Calculated properties

1. InGa5N6 (R3): GFN1-xTB (tight binding) volume 13.6 Å³/atom
2. Th2Cu (I4/mcm): PET-OMat-S (machine-learned potential) bulk modulus 65 GPa